Simulation summary

Crystal; Symmetry; Functional; a-axis lattice constant [angstrom]; Lattice constant b [angstrom]; Lattice parameter c [angstrom]; Conventional unit cell angle β [°]
ordered MoS₀.₅Se₀.₅Te; No. 8; rVV10; 27.72; 3.440; 5.938; 100.9